| compound | system | theory | remark | Hf 4f7/2 chemical shift referenced to the substrate's own Hf 4f7/2 line [eV] |
|---|---|---|---|---|
| clean monoclinic HfO2(-111) slab | surface Hf atom (bonded to 6 O, and to F of the adsorbate; 1.3 Å below the adsorbate-free surface's top heavy atom) beside reacted SiMe3F (split into C3H9Si (on O) and F (on Hf)), coverage 0.76 per nm² | PBEsol ΔSCF on r2SCAN+rVV10 geometries | its lab check passed, but had no case like this; other products may be lower; less sure for a transition metal in a compound | 0.08 |